Calculated properties

Formula, Space group, System, Functional, Remark, Result
bare Ge(100) in the p(2×2) buckled-dimer reconstruction, -, "surface Ge atom (bonded to 4 Ge, and to Al of the adsorbate; 1.8 Å below the adsorbate-free surface's top heavy atom) beside the adsorbed product of the step AlMe2(OiPr) → AlMe(OiPr)* + Me*, coverage 0.78 × 10¹⁴ cm⁻²", r2SCAN on r2SCAN+rVV10 geometries, the product may have lower forms, ground-state Bader charge of Ge -0.36 e; atoms-in-molecules (AIM) charge on Ge with the core vacancy present and its charge counted -0.64 e
wurtzite GaN, P63mc, "Mn on Ga's site next to P on N's site, charge +1, spin 3/2, about Cs symmetry, nucleus: N with 1 Mn at 1.89 Å and 3 Ga at 1.98 to 1.99 Å, 1.89 Å from the atom with the most spin", HSE06 hybrid DFT, -, smallest-magnitude principal value of the ¹⁴N hyperfine tensor -1.62 MHz; ¹⁴N HFC principal value A_ii (second largest in magnitude) -2.07 MHz; largest-magnitude principal value of the ¹⁴N hyperfine tensor -10.0 MHz; core-polarization contribution to the ¹⁴N isotropic hyperfine coupling constant 1.90 MHz
polar orthorhombic (Pca21) ZrO2 with In on 6.25% of the cation sites and compensating vacancies on 1.56% of the O sites, -, "biaxially strained (0%) (001) film, single Zr30In2O63 SQS, coherent polarization reversal, O-crossing path through Pbcm (cation planes traversed)", r2SCAN meta-GGA, the same calculation in r2SCAN+rVV10 missed its lab check; real films switch at far lower fields, "intrinsic coercive field from the maximum slope of the switching path, forward 17.2 MV/cm; backward intrinsic coercive field (maximum-slope estimate from the switching path) 15.1 MV/cm"
a-InGaZnO (In:Ga:Zn = 1:4:1), -, "O atom (bonded to 2 Ga and 1 Zn; to 3 Ga without the defect; 2.88 Å from the defect) at an O vacancy holding one H (charge -1; as H on metal; the missing O was bonded to 3 Ga; nearest metals Ga at 1.5 Å, Ga at 2.1 Å, Ga at 2.4 Å, Ga at 3.7 Å and Ga at 3.8 Å)", LAK on r2SCAN geometries, "such values missed their lab check; a learned potential made the glass; metals trap two of the electrons, and in HSE06 such forms are almost never as stable as charge +1", oxygen-17 quadrupolar coupling C_Q 4.52 MHz
zinc-blende gallium monophosphide, -, "Ta incorporated on the Ga sublattice, total magnetization (μB): 1 for q = +1, 2 for q = 0", DD-r2SCAN, "such barriers missed their lab check, and real ones can be far lower", "ΔE_b for h⁺ capture (Marcus), initial charge state 0 0.98 eV"
"Mg/Ge co-substituted AlN in the layered hexagonal phase, kept flat, with cation-site fractions of 12.5% and 12.5%, respectively", -, "stress-free, Al36Mg6Ge6N48 SQS supercell, one configuration", r2SCAN+rVV10, -, effective coordination number of Al 4.5; average bond length l_av of Al 1.946 angstrom; effective coordination number of Ge 4.5; average bond length l_av of Ge 1.926 angstrom; effective coordination number of Mg 4.8; average bond length l_av of Mg 2.072 angstrom
"2H-WSe2:V (P63/mmc, 12.5% W-site substitution, [V] = 2.0×10²¹ cm⁻³)", -, "bulk layered structure, periodically repeated neutral impurities, r2SCAN+rVV10 lattice of the pure host, spin-orbit coupling not included", LAK on r2SCAN+rVV10 geometries, the same calculation in HSE06 missed its lab check; the sampled k-points may miss some valleys, "hole optical mass in the jellium-doped pure host at equal carrier density 0.886 m0; unscreened ħω_p (undoped host, same hole concentration in jellium) 1.77 eV"
m-zirconium(IV) oxide, -, "Si incorporated on the Zr sublattice adjacent to Ta incorporated on the Zr sublattice, charge 0, spin 1/2, about C1 symmetry, nucleus: Si with 3 O at 1.66 to 1.69 Å, part of the defect and with the most spin", DD-PBE0 on HSE06 geometries, this charge is never the stable one, Voronoi spin population of the atom 0.605 electrons
ZrCl4 on OCH3-functionalized α-cristobalite SiO2(101) (4.9 OCH3 per nm²), -, molecularly adsorbed at 0.61 per nm², ωB97M-V//r2SCAN+rVV10, "not checked against measurements; distant slab atoms move, so it may depend on the cell's size", adsorption energy E_ads (negative = exothermic) -1.21 eV
4H-carborundum, P6_3mc, "Cl incorporated on the C sublattice adjacent to Sc incorporated on the Si sublattice, 4H polytype, charge +2, on the C site with 4 Si at 1.89 Å and the Si site with 4 C at 1.88 to 1.89 Å, atom: Sc with 4 C at 2.06 to 2.33 Å, 1 Cl at 2.49 Å and 3 Si at 2.66 to 2.67 Å, part of the defect", PBEsol ΔSCF on r2SCAN geometries, "such values missed their lab check, which had only other elements", Sc 2p core-level shift with respect to Sc_Si in the -1 charge state 0.99 eV
amorphous HfO2 layer between (001)-oriented TaN electrodes with an additional 4.8 oxygen atoms per square nanometre, -, "H on O's site (1.9 Å into the amorphous HfO2 from the electrode's outer plane; nearest its centre are H at 0.0 Å, Ta at 1.9 Å and Hf at 2.0 Å) in a stack", PBEsol on r2SCAN geometries, "atoms' shifts narrowly missed their lab check; one small model of the interface; the stack has a lower, rebuilt form; includes a wider rearrangement of the stack; atoms move off their sites", defect-induced initial-state Ta 4f CLS of a single atom at 3.2 Å from the centre of the defect -0.17 eV; defect-induced initial-state O 1s CLS of a single atom at 3.3 Å from the centre of the defect -0.09 eV; defect-induced initial-state Ta 4f CLS of a single atom at 3.3 Å from the centre of the defect 0.03 eV; defect-induced initial-state N 1s CLS of a single atom at 3.4 Å from the centre of the defect -0.11 eV
supported Fe_4 cluster on bare GaAs(110), -, "adsorption only, no surface reaction", HSE06+D3(BJ)//r2SCAN+rVV10, "the same calculation in r2SCAN+rVV10 missed its lab check; an atom lies within the surface; the two forms lie at unlike depths, so it's no preference of shape; rests on an intact structure that is metastable against reacting with the surface; its magnetic state differs between methods; the flat form isn't level", "heaped or upright form energy, taken relative to the flat-lying form -0.56 eV"
TiO2 (amorphous), -, one triplet O2 molecule, rev-vdW-DF2 on r2SCAN+rVV10 geometries, "not checked against measurements; a learned potential made the glass; the search can miss sites where the gas takes an electron or reacts; in some cells what the saddle joins is unconfirmed, or the gas is partly an ion, which semilocal DFT favours, or some of the gas's spin passes to the glass, or the barrier is only a lower bound for its path, or a lower path may be missing, or the top is approximate, as no saddle converged", "5-cell median of the bottleneck energy on the easiest permeation path through the glass, relative to the permeant in vacuum 3.15 eV; 5-cell median of the bottleneck energy on the easiest diffusion path through the glass, relative to the most stable site 2.34 eV"
gaseous Ru(allyl)2(cod), -, "name: bis(allyl)(1,5-cyclooctadiene)ruthenium", G0W0@ωB97X-D3(BJ)//ωB97X-D3(BJ), not checked against measurements, "vertical ionization energy from occupied level 19 (counted from the HOMO, degenerate levels as one) 15.0 eV; vertical ionization energy from occupied level 20 (counted from the HOMO, degenerate levels as one) 15.3 eV; vertical ionization energy from occupied level 21 (counted from the HOMO, degenerate levels as one) 15.6 eV; vertical ionization energy from occupied level 22 (counted from the HOMO, degenerate levels as one) 16.2 eV; vertical ionization energy from occupied level 23 (counted from the HOMO, degenerate levels as one) 16.9 eV; vertical ionization energy from occupied level 24 (counted from the HOMO, degenerate levels as one) 17.7 eV"
a-In-Ga-O (cation ratio In:Ga = 3:1), -, "O atom (bonded to 4 In at 2.13 to 2.24 Å), defect-free, melt-quenched sample 7", r2SCAN with semicore states, such values missed their lab check; a learned potential made the glass, oxygen-17 quadrupolar coupling C_Q 2.74 MHz
a-In-Ga-O (cation ratio In:Ga = 1:2), -, "In atom (bonded to 6 O; to 5 O without the defect; 3.51 Å from the defect) at an O vacancy (charge +2; the missing O was bonded to 1 In and 3 Ga; nearest metals Ga at 1.8 Å, Ga at 2.3 Å, In at 2.8 Å, Ga at 3.2 Å and Ga at 3.5 Å)", LAK on r2SCAN geometries, "such values missed their lab check, which had only other elements; a learned potential made the glass", ¹¹⁵In quadrupolar coupling constant C_Q -351 MHz
a-InGaZnO (In:Ga:Zn = 3:1:1), -, "O atom (of a hydroxyl; neighbours In at 2.18 Å (which has 6 O), In at 2.21 Å (6 O), In at 2.44 Å (6 O); H at 0.994 Å; 0.99 Å from the defect) at interstitial H (charge +1; as a hydroxyl; nearest metals Zn at 2.2 Å, In at 2.4 Å, In at 2.6 Å, Ga at 2.6 Å and In at 2.9 Å)", r2SCAN with half a core hole, such values missed their lab check; a learned potential made the glass, O K-edge absorption onset shift relative to the same atom without the defect 1.91 eV; shift of the intensity-weighted mean energy of the O K-edge absorption vs. the same atom with the defect absent 1.62 eV
a-InGaZnO (In:Ga:Zn = 3:2:1), -, "O atom (of a hydroxyl; neighbours Ga at 1.86 Å (which has 4 O), In at 2.21 Å (6 O); H at 1.027 Å; 1.03 Å from the defect) at interstitial H (charge -1; as a hydroxyl; nearest metals Ga at 2.3 Å, Zn at 2.6 Å, In at 2.7 Å, Ga at 2.7 Å and Ga at 3.0 Å)", LAK ΔSCF on r2SCAN geometries, "a learned potential made the glass; it may ionize in a larger cell; metals trap two of the electrons, and in HSE06 such forms are almost never as stable as charge +1; without the cell's charged background, about 0.2 eV higher per unit of positive charge", O 1s core-level shift (CLS) from the mean O binding energy in the pristine film 1.22 eV
gaseous GeF3(OH), -, name: trifluoro(hydroxy)germane, binary-encounter-Bethe (BEB) theory on G0W0 levels//ωB97X-D3(BJ), not checked against measurements, "k_ion (Maxwellian electrons, k_BT = 2 eV) 2e-17 m³/s; k_ion (Maxwellian electrons, k_BT = 3 eV) 3.5e-16 m³/s; k_ion (Maxwellian electrons, k_BT = 5 eV) 4.1e-15 m³/s; k_ion (Maxwellian electrons, k_BT = 10 eV) 3.3e-14 m³/s"
wurtzite aluminium nitride, P6_3mc, "Sc incorporated on the Al sublattice adjacent to the H interstitial, total spin moment of 0 μB in the +1 charge state and 1 μB in the 0 charge state, with a metastable structure in the 0 charge state", HISS, one charge is never the lowest (negative U), mass-weighted lattice relaxation ΔQ between the +1 and 0 charge states 1.71 amu^½ Å; maximum ionic displacement between the +1 and 0 charge states 0.18 angstrom
adsorbed Sn cluster of size n = 3 on an isolated MoS2 monolayer with a 1/16 fraction of S vacancies in its top S plane, -, "adsorption only, no surface reaction", DFT (PBEsol), the same calculation in r2SCAN+rVV10 missed its lab check; the flat form isn't level, "heaped or upright form energy, taken relative to the flat-lying form 0.42 eV"
Hf adatom on Al(111), -, -, DFT (PBEsol), the same calculation in r2SCAN+rVV10 missed its lab check on metal adatoms, "adatom adsorption energy E_ads (gas-phase atom as zero, negative if bound) -4.624 eV"
the reaction Cu(hfac)(cod)* → Cu(cyclo[CH2CH2CHCHCH2CHCHCH])(hfac)* + H* on Al-terminated θ-CuAl2(001) precovered with 1.6 CH3CH(CH2)CH3 per nm², -, "1.83 nm² cell, cod: 1,5-cyclooctadiene, hfac: hexafluoroacetylacetonate", harmonic transition-state theory on r2SCAN+rVV10//rev-vdW-DF2, "the same calculation in rev-vdW-DF2 missed its lab check on clean surfaces' barriers; the surface itself rearranges; an adsorbed state may be short-lived; it may split as it lands; the layer has a lower arrangement that the search missed; may be too fast, as any rise to the separated fragments isn't counted", log10 of the forward rate coefficient in s⁻¹ at 200 °C -3.6; log10 of the forward rate coefficient in s⁻¹ at 300 °C -0.6; log10 of the forward rate coefficient in s⁻¹ at 400 °C 1.5
O vacancy with 2 N in place of 2 O beside it near the interface of amorphous HfO2 on monolayer WSe2, -, "a-HfO2 side of interface 1, d = 2.0 Å", HSE06+D3(BJ), one site in one model; the defect moves or rebonds away from this site, "total spin magnetisation in charge state +1 1 μ_B; Hirshfeld spin on the main spin-bearing atom, N, q = +1 0.60 μ_B"
reaction Ru(EtCp)2* → Ru(EtCp)* + (EtCp)* on Ru(10-15) precovered with 5.9 O per nm², -, 1.69 nm² surface supercell, r2SCAN+rVV10//rev-vdW-DF2, "the same calculation in rev-vdW-DF2 missed its lab check on clean surfaces' barriers; the layer rearranges into a higher form than its reference, and a lower one may exist; the search may have missed a lower arrangement of the layer", "transition-state energy relative to the gas-phase reactant -1.80 eV; coverage-induced shift of the transition-state energy from its clean-surface value, both relative to the gas phase 1.77 eV"
A-lanthanum sesquioxide, -, "Ge incorporated on the La sublattice adjacent to a vacancy on the La sublattice, charge -1, spin 1/2, about C1 symmetry, nucleus: Ge with 4 O at 1.76 to 1.79 Å, part of the defect, 3.37 Å from the atom with the most spin", HSE06 hybrid DFT, this charge is never the stable one; the isotropic part lacks core polarization, a_iso(⁷³Ge) 2.23 MHz; ⁷³Ge anisotropic hf coupling A_aniso (A∥ = A_iso + 2A_aniso) -0.09 MHz
wurtzite GaN co-doped with Zn (25% of cation sites) and Ge (25% of cation sites), -, "zero pressure, single Ga24Zn12Ge12N48 SQS realization, lowest switching path found with all atoms free to move independently, 48 f.u.", HSE06 on r2SCAN+rVV10 geometries, not checked against measurements, polarization switching barrier 108.5 meV per formula unit
reconstructed OH-terminated amorphous InGaZnO4 after substitution of OH by Cl at an areal density of 3.4 nm⁻², -, "recoil ejection of InCl from the surface, 1.16 nm² cell, 0 K, initial velocity along the outward normal given to the whole InCl unit, which is anchored by 4 In-O bonds and whose In sits 1.89 Å below the top atom", r2SCAN meta-GGA, a learned potential made the glass; on a coarse k-mesh that may miss the band edges, "theoretical E_g (slab, before recoil) 2.18 eV"
gaseous VCpF, -, name: (cyclopentadienyl)fluorovanadium, B2GP-PLYP-D3(BJ)//ωB97X-D3(BJ), not checked against measurements; a ground state's spin is unsure; the ion is at best metastable; a dipole-bound anion wouldn't show in this basis, EA (adiabatic) -0.13 eV
interstitial H in amorphous In-Sn-Zn oxide (In:Sn:Zn = 3:1:2), -, 145-atom sample no. 6, r2SCAN meta-GGA, a learned potential made the glass; not checked against measurements; the RPA puts such levels lower in energy, "position of the (+1/-1) defect level below the bottom of the conduction band (energetically most favourable site for each charge, hydride centres only at -1) -1.28 eV; energy separation E_C − E_T for the +1/-1 transition between the lowest-energy sites of the two charge states -1.09 eV"
clean Co(0001) single-crystal surface, -, "ordered monolayer of the alkyne C8H6 (R-C≡CH → RCC* + ½ H2, R = phenyl), 3.81 molecules per square nanometre, with 2 in the computational cell", optB88-vdW on rev-vdW-DF2 geometries, this kind of calculation missed its lab check; such changes were mostly too negative; noisy by about 0.05 eV, work function shift relative to the uncoated surface -1.13 eV
tausonite (strontium titanium trioxide), -, Pt incorporated on the Ti sublattice, HSE06 hybrid DFT, this charge state isn't settled, "nearest-neighbor Pt-O distance (charge state +4) 1.86 angstrom; Pt displacement from the ideal lattice site, charge state +4 0.01 angstrom; nearest-neighbor Pt-O distance (charge state +2) 1.87 angstrom; Pt displacement from the ideal lattice site, charge state +2 0.00 angstrom; nearest-neighbor Pt-O distance (charge state +1) 1.94 angstrom; Pt displacement from the ideal lattice site, charge state +1 0.01 angstrom"